Calculated properties

Formula  Space group  Case  Method  Remark  Result
diamond cubic Si  Fd-3m  Au on Si's site next to Te on Si's site, net spin 2 μB at charge +1 and 1 μB at charge 0  HSE06  the spin is unsure; such energies were too low in their lab check  vertical emission energy if radiative (electron capture at charge +1) 0.52 eV; vertical photoionization energy (electron release from charge 0) 0.84 eV; vertical emission energy if radiative (hole capture at charge 0) 0.30 eV; vertical photoionization energy (hole release from charge +1) 0.62 eV
4H-SiC  -  gold in an interstitial position, net spin 1 μB at charge +2 and 0 μB at charge +1, in a metastable form at charge +1  HSE06  such energies were too low in their lab check  vertical emission energy if radiative (electron capture at charge +2) 2.35 eV; vertical photoionization energy (electron release from charge +1) 2.97 eV; vertical emission energy if radiative (hole capture at charge +1) 0.17 eV; vertical photoionization energy (hole release from charge +2) 0.79 eV
β-Si3N4  -  sulfur-for-nitrogen substitution, on the N site with 3 Si neighbours at a mean 1.74 Å, net spin 0 μB at charge -1 and 1 μB at charge -2, in a metastable form at charge -1  DD-r2SCAN  it has rearranged away from the named sites; one charge is never the lowest (negative U); such values missed their lab check  vertical emission energy if radiative (electron capture at charge -1) 0.69 eV; vertical photoionization energy (electron release from charge -2) 3.25 eV; vertical emission energy if radiative (hole capture at charge -2) 3.70 eV; vertical photoionization energy (hole release from charge -1) 6.26 eV
monoclinic HfO2  P21/c  Te on O's site, on the O site with 4 Hf neighbours at a mean 2.20 Å, net spin 1 μB at charge +5 and 0 μB at charge +4, in a metastable form at charge +4  DD-r2SCAN  it has rearranged away from the named sites; one charge is never the lowest (negative U); an unsure charge correction; such values missed their lab check  vertical emission energy if radiative (electron capture at charge +5) 4.04 eV; vertical photoionization energy (electron release from charge +4) 5.93 eV
corundum (Al2O3)  -  sulfur-for-oxygen substitution, net spin 1 μB at charge +3 and 0 μB at charge +2, in a metastable form at charge +2  HSE06  it has rearranged away from the named sites; one charge is never the lowest (negative U); such energies were too low in their lab check  vertical emission energy if radiative (electron capture at charge +3) 3.46 eV; vertical photoionization energy (electron release from charge +2) 8.07 eV; vertical photoionization energy (hole release from charge +3) 4.66 eV
α-quartz SiO2  P3221  Ga on Si's site, net spin 1 μB at charge 0 and 0 μB at charge -1  DD-r2SCAN  such values missed their lab check  vertical emission energy if radiative (electron capture at charge 0) 5.53 eV; vertical photoionization energy (electron release from charge -1) 9.02 eV; vertical emission energy if radiative (hole capture at charge -1) 1.56 eV; vertical photoionization energy (hole release from charge 0) 5.05 eV
zinc-blende SiGe  F-43m  Hg on Si's site, an ordered alloy, net spin 2 μB at charge 0 and 1 μB at charge -1  HSE06  the spin is unsure; such energies were too low in their lab check  vertical emission energy if radiative (electron capture at charge 0) 0.65 eV; vertical photoionization energy (electron release from charge -1) 0.84 eV; vertical emission energy if radiative (hole capture at charge -1) 0.25 eV; vertical photoionization energy (hole release from charge 0) 0.45 eV